First-principles data

1. interstitial Se inside the layer of free-standing Janus 2H-MoSSe monolayer: HSE06 hybrid DFT stable charge state at midgap Fermi level 0.00 e, most positive stable charge state 1 e, q_min (stable charge states) -1 e
2. ordered Hf0.5Zr0.5O2 [Pc], Mn_Hf, net spin 4 μB at charge -1 and 5 μB at charge -2: HSE06 hybrid DFT (remark: such values missed their lab check) Franck–Condon relaxation energy in charge state -1 after a vertical transition from charge state -2 1.39 eV, electron–phonon coupling strength (Huang–Rhys factor) in charge state -1, from the geometry of charge state -2 32, ħω_eff, charge state q = -1, along the -1/-2 configuration coordinate 39 meV, Franck–Condon relaxation energy in charge state -2 after a vertical transition from charge state -1 1.54 eV, electron–phonon coupling strength (Huang–Rhys factor) in charge state -2, from the geometry of charge state -1 39, ħω_eff, charge state q = -2, along the -1/-2 configuration coordinate 35 meV
3. amorphous In-Ga-Zn oxide (In:Ga:Zn = 2:1:2), O atom (bonded to 2 In, 1 Ga and 1 Zn; to 1 In, 1 Ga and 1 Zn without the defect; 3.12 Å from the defect) at an O vacancy (charge +2; the missing O was bonded to 2 In and 2 Zn; nearest metals Zn at 1.8 Å, In at 2.3 Å, Zn at 2.9 Å, In at 2.9 Å and Zn at 3.2 Å): LAK on r²SCAN geometries (remark: such values missed their lab check; a learned potential made the glass) electric quadrupole coupling constant C_Q of the O-17 nucleus 2.28 MHz
4. Al–F bond scission of AlF* to Al* + F* over Ir(111): RPBE//rev-vdW-DF2 E_a from the adsorbed reactant 2.73 eV, transition-state energy relative to the gas-phase reactant -0.28 eV
5. Cu [Fm-3m], free-standing 1.86 nm thick (111) film, 9 atomic layers, 300 K, current along [10-1]: r2SCAN meta-GGA (remark: not checked against measurements) ballistic conductance per unit width 28.4 G₀/nm, ballistic electrical conductance divided by cross-section area 1.19 ×10¹⁵ S/m², ballistic G/A as a fraction of the bulk value 1.01, fraction of bulk conductivity at the same constant scattering time 0.949
6. electron-induced dipolar dissociation of gaseous Si(GeH3)Cl3 into Cl⁻ and Si(GeH3)Cl2⁺: PBE0-D3(BJ)//ωB97X-D3(BJ) (remark: not checked against measurements) 0 K thermochemical threshold energy 8.27 eV
7. one H substituting for O in amorphous InGaZnO4, mean over 5 sites with 2 Ga + 1 Zn around the site: HSE06 hybrid DFT (remark: a learned potential made the glass; not checked against measurements; leaves out levels buried in the valence band; some of its traps are shallow in r2SCAN, and may ionise in a larger cell) occupied defect Kohn–Sham eigenvalue relative to the CBM, charge -1 -0.86 eV
8. adsorbate-free Si(001)-(2×1), reaction Si2Cl6(g) → Si2Cl5* + Cl* (dissociative adsorption; the two halves go to the two atoms of one dimer) at whichever two nearby dimer atoms give the lowest path (bare Si and bare Si), 2.36 nm² cell: r²SCAN+rVV10 ZPE contribution to the surface reaction barrier E_a, referenced to the adsorbed reactant 0.00 eV, change in the transition-state energy on including ZPE, versus separated reactants 0.01 eV, zero-point energy correction to the adsorption energy before reaction 0.00 eV, zero-point vibrational contribution to the energy of reaction, with the separated reactants as the zero of energy and the product as the final state 0.04 eV
9. amorphous SiO2 with 4.1 OH/nm², bis(cyclopentadienyl)ruthenium adsorbed on a full inhibitor layer of bis(dimethylamino)dimethylsilane (bound by SiMe2(NMe2)2 + H* → SiC4H12N* + C2H7N; 2.1 per nm²), less one molecule per cell,, 1.45 nm² cell, gas at 10 Pa: transition-state theory on rev-vdW-DF2//r²SCAN+rVV10 (remark: not checked against measurements; one patch of a glass that a learned potential made; the reference layer relaxed to a lower form; the slab has a lower form; with estimated vibrations) log10 of the equilibrium site occupancy (fraction of sites) by the intact molecule at 250 °C, neglecting reactions -7.2
10. H adsorbed on clean Ni(100), coverage 25.0 nm⁻², 0.96 nm² cell: r²SCAN+rVV10 (remark: a rebuilt layer, which a real surface needn't reach; from a provisional projection; its electronic state is in doubt) average back-bond ICOHP to Ni before surface modification (bonds that stay intact, surface Ni that receives 3 added H) -1.06 eV, ICOHP_avg,after of retained Ni–Ni back bonds for surface Ni coordinated by 3 added H -0.81 eV
11. LaF3(s) [P-3c1], etch reaction LaF3(s) + CH4(g) → LaF2(CH3)(g) + HF(g): RPBE//r²SCAN+rVV10 (remark: only r2SCAN+rVV10 has a lab check's verdict) overall reaction energy per atom removed 5.17 eV
12. Mo(NH2)Br4* rearrangement to Mo(HBr)(NH)Br3* over Mo/N-terminated β-Mo2N(001): optB88-vdW//rev-vdW-DF2 (remark: this method puts whole depositions too far uphill) reaction energy for separately adsorbed reactants and products 1.45 eV
13. 3C-SiC [F-43m], V_C–H_i center, in its lowest form at each charge: r2SCAN meta-GGA (remark: not checked against measurements) (0/+) level relative to the valence band maximum 1.64 eV, pressure coefficient of ε(+1/0) − E_V 2 meV/GPa, pressure dependence of the (+1/0) level depth below E_C, d(E_C − E_T)/dP -4 meV/GPa
14. surface step NH3* + O* → NH2* + OH* on the Co/Si-terminated (110) face of CoSi2: optB88-vdW//rev-vdW-DF2 (remark: not checked against measurements) reaction energy for separately adsorbed reactants and products 0.36 eV
15. bare W(110), reaction [C2H3O2]* + AlMe3 → Me* + [C2H3O2]AlMe2* (AlMe3 = trimethylaluminium) at a full inhibitor layer of acetic acid (bound by AcOH → C2H3O2* + ½ H2; 7.4 per nm²), less one molecule per cell,, 1.48 nm² cell, gas at 10 Pa: transition-state theory on r²SCAN+rVV10 (remark: not checked against measurements; from a constrained structure, not a true saddle; the final products' energy is unknown; with estimated vibrations) log10(net TOF / s⁻¹) at 150 °C, without competing reactions -27.8, log10(net TOF / s⁻¹) at 250 °C, without competing reactions -22.9, log10(net TOF / s⁻¹) at 350 °C, without competing reactions -19.5
16. cleavage of BH* to B* + H* on Mo(110) with a preadsorbed F adlayer of areal density 10.7 nm⁻², 1.12 nm² cell: rev-vdW-DF2 (remark: this method missed its lab check on clean surfaces' barriers; the layer rearranges into a higher form than its reference, and a lower one may exist; the layer has a lower arrangement that the search missed; the barrier may be too high, as the path starts above the reactants' lowest state) E_a from the adsorbed reactant 0.67 eV